Computed values

r2SCAN run on FeSi-type CrSi (001) surface, 9.1 Å thick layer (remark: doubtful: it includes the strain energy of another functional's geometry) finished: γ_surf = 2.3 J m-2